Simulation summary

formula & symmetry & system & method & remark & substitution energy [eV] \\
\hline
orthorhombic BC$_2$N & P222$_1$ & oxygen-for-nitrogen substitution, -0.8% (010) epitaxial strain, dopant fraction 1/8 & GGA-PBEsol & - & 1.3 \\
In4NPAs2 & P1 & O substituting for N, 1 in 4 & MACE-MPA-0 (machine-learned potential) & - & -3.0 \\
sinoite (Si$_2$N$_2$O) & - & aluminum-for-silicon substitution, site fraction 1/12 & GGA-PBE & - & 1.6 \\
α-cristobalite SiO$_2$ & - & boron-for-silicon substitution, site fraction 1/8 & GGA-PBEsol & doubtful: it includes the strain energy of another functional's geometry & 3.6 \\
monoclinic BiSb$_3$SeTe$_5$ & Cm & iodine-for-selenium substitution, site fraction 1/4 & PET-MAD-S 1.6+D3(BJ) (machine-learned potential) & - & 0.3 \\
hexagonal HfTaN$_2$ (hafnium tantalum nitride) & P-6m2 & carbon-for-nitrogen substitution, site fraction 1/18 & SevenNet-0 (machine-learned potential) & - & 1.3 \\
monoclinic PbSbS$_2$Br & C2/m & arsenic-for-sulfur substitution (4-fold site), site fraction 1/12 & PBE+D3 & doubtful: it includes the strain energy of another functional's geometry & 1.5 \\
orthorhombic MoCr$_2$Si$_6$ (molybdenum chromium silicide) & C222 & vanadium-for-molybdenum substitution, site fraction 1/4 & PW91 & doubtful: it includes the strain energy of another functional's geometry & -0.2 \\
L12 AuAg$_3$ & Pm-3m & zinc-for-gold substitution, site fraction 1/8 & GGA-PBEsol & - & 0.0 \\
tetragonal ThGeTe & I4/mmm & chlorine-for-tellurium substitution, site fraction 1/10 & r2SCAN+SOC & doubtful: it includes the strain energy of another functional's geometry & -0.9 \\
tetragonal intermetallic TiTaAl$_6$ & P4/mmm & lead-for-aluminum substitution (next to 8 Al and 4 Ta), site fraction 1/24 & GGA-PBE & - & 2.5 \\
rock salt CsF & - & potassium-for-cesium substitution, site fraction 1/16 & r2SCAN meta-GGA & - & 0.1 \\
orthorhombic intermetallic Na$_2$Pt & Cmcm & silver-for-platinum substitution, +1.5% (10-10) epitaxial strain, dopant fraction 1/8 & optB88-vdW & doubtful: it includes the strain energy of another functional's geometry & 0.1 \\
cubic Mg$_2$Si (magnesium silicide) & Fm-3m & silver-for-magnesium substitution, site fraction 1/32 & PET-OMAD-S (machine-learned potential) & - & 0.5 \\
orthorhombic Bi$_2$SO$_5$ & Aem2 & tin-for-bismuth substitution (8-fold site), site fraction 1/8 & MACE-MPA-0+D3(BJ) (machine-learned potential) & - & 0.3 \\
WTe$_2$ (tungsten telluride) & - & scandium-for-tungsten substitution in a sheet, site fraction 1/12 & GGA-PBE & doubtful: it includes the strain energy of another functional's geometry & -1.4 \\
GaAlO3 & Cm & Cd substituting for Ga (4-fold site), 1 in 6 & AM05 & doubtful: it includes the strain energy of another functional's geometry & 4.9 \\
tetragonal CuTi$_2$S$_4$ (copper titanium sulfide) & I4$_1$/amd & platinum-for-titanium substitution, site fraction 1/8 & GGA-PBEsol & - & 3.2 \\
Mg3F2Br4 & I4/mmm & I substituting for Br, 1 in 16 & GGA-PBEsol & - & 0.7 \\
InGaSeTe & R3m & I substituting for Te, 1 in 7 & r2SCAN+D3(BJ) & - & 1.1 \\
rhombohedral MgZnO$_2$ (magnesium zinc oxide) & R-3m & gallium-for-zinc substitution, site fraction 1/8 & DFT-LDA & doubtful: it includes the strain energy of another functional's geometry & 1.0 \\
hexagonal Zr$_3$Ti$_2$Si$_3$ (zirconium titanium silicide) & P6$_3$/mcm & hafnium-for-zirconium substitution, site fraction 1/12 & PET-OMat-S (machine-learned potential) & - & 0.1 \\
Sc$_2$Se$_2$Te & - & bismuth-for-tellurium substitution in a sheet, site fraction 1/7 & PET-OMat-S (machine-learned potential) & - & 1.8 \\
trigonal InGa$_3$Te$_4$ (indium gallium telluride) & P3m1 & cadmium-for-indium substitution, site fraction 1/4 & PBE+D3(BJ) & - & 0.5 \\